Calculated properties

Task: estimate the r²SCAN result for the cadmium zinc telluride CdZn2Te3 (Cc).
Answer: lattice thermal conductivity along the a axis at 300 K from the Boltzmann transport equation with r2SCAN 6.18 W m-1 K-1, BTE-calculated b-direction phonon thermal conductivity κ_ph at 300 K in r2SCAN 5.60 W m-1 K-1, lattice thermal conductivity along the c axis at 300 K (BTE, r2SCAN) 5.98 W m-1 K-1, MFP below which phonons contribute 50% of κ_lat at 300 K (r²SCAN, BTE) 171.4 nm, isotopically pure average lattice thermal conductivity at 300 K (r2SCAN, BTE) 6.05 W m-1 K-1 and four-phonon scattering fraction for heat-carrying modes at 300 K from the Boltzmann transport equation with r2SCAN 16.7 %

Task: estimate the r²SCAN result for the (1 0 0) surface plane of titanium platinum silicide TiPtSi (Pnma).
Answer: work function 3.12 eV

Task: estimate the GGA-PBEsol result for the zirconium copper phosphide Zr4CuP (P4/mcc).
Answer: G-modulus 51 GPa and Young's modulus of elasticity 136 GPa

Task: estimate the r2SCAN+rVV10 result for YSb3Se6(2 0 -1) (P21/m) (remark: perhaps lowered by a distortion).
Answer: surface energy σ 0.36 J/m^2

Task: estimate the HSE06, with r2SCAN's spin-orbit correction result for chalcopyrite MgSiAs2 (I-42d).
Answer: computed energy gap of the photodiode's absorbing layer 1.77 eV

Q: What does r2SCAN+rVV10 give for the lanthanum silver zinc arsenide LaAgZnAs2 (P2/m)?
A: The bulk elastic modulus is 79 GPa.

Q: What does r²SCAN give for Au5CdAl2 intermetallic (Immm)?
A: The degree of current spin polarization (negative when minority-spin dominated) is 0.00 %, the lowest plasma frequency ω_p along any direction is 6.35 eV, the maximum plasma frequency over all directions is 7.05 eV, the electron mean free path–resistivity product λρ_0 is 11.8 10⁻¹⁶ Ω m², the resistivity–mean free path product along the most favorable axis is 10.6 10⁻¹⁶ Ω m² and the ρλ figure of merit along the least favorable axis is 13.8 10⁻¹⁶ Ω m².

Task: estimate the r2SCAN+rVV10 result for BaCdSbP (I4/mmm).
Answer: calculated density 5.95 g/cm3, energy relative to the most stable decomposition products 34 meV atom⁻¹ and E_coh per atom 3.26 eV/atom

Task: estimate the r2SCAN+rVV10 result for Y3Pd2Au3 (P-62m).
Answer: net magnetization 0.00 μB/atom

Q: What does r²SCAN give for the (110) surface of Nb5Te4 (I4/m)?
A: The work function is 3.85 eV.

Task: estimate the HSE06 result for the magnesium scandium chromium selenide Mg2ScCr3Se8 (R-3m).
Answer: computed minimum direct band gap 2.19 eV and computed electronic band gap E_g with SOC included 1.74 eV

Q: What does r²SCAN give for the (1 5 0) surface plane of zirconium tin carbide Zr3SnC (Cmcm)?
A: The work function is 3.51 eV.

Q: What does HSEsol give for schafarzikite-type ZnSb2O4?
A: The formation energy is -1.40 eV/atom.

Q: What does GGA-PBEsol give for Cu2Ga2SeS3 (C2) (temperature: 300)?
A: The κ_L in the highest-conductivity direction (BTE, PBEsol, 300 K) is 11.99 W m-1 K-1, the PBEsol-BTE mean phonon thermal conductivity at 300 K neglecting phonon-isotope scattering is 11.08 W m-1 K-1, the 4ph share of the total scattering rate of heat-carrying phonons in a PBEsol phonon BTE calculation at 300 K is 13.9 %, the MFP above which phonons contribute half of κ_L at 300 K from the Boltzmann transport equation with PBEsol is 247.4 nm, the lattice thermal conductivity along the a axis at 300 K from the Boltzmann transport equation with the PBEsol functional is 11.09 W m-1 K-1 and the PBEsol phonon thermal conductivity in the b direction at 300 K from Boltzmann transport theory is 9.96 W m-1 K-1.

Q: What does r2SCAN+rVV10 give for the (001) surface of MgHgCd2Te4 (I-42m)?
A: The surface energy σ is 0.45 J/m^2.

Task: estimate the the Boltzmann equation for a metal (on r2SCAN's electron-phonon coupling, with PBEsol's spin-orbit correction) result for LiMgPtSn intermetallic (F-43m).
Answer: electron mean free path λ at 300 K (r2SCAN, with any SOC correction) 13.3 nm, intrinsic (phonon-limited) resistivity ρ_e-ph at T = 300 K (r²SCAN plus SOC correction, if any) 10.01 micro-ohm cm, electrical resistivity of a square nanowire 8 nm wide at 300 K (r2SCAN, with any SOC correction) 23.6 micro-ohm cm, Drude relaxation time at 300 K 12.4 fs, ρ_max/ρ_min over directions (r2SCAN, SOC-corrected where applicable) 1.00 and ρ_ph(300 K) along the best-conducting direction (r2SCAN, SOC-corrected where applicable) 10.01 micro-ohm cm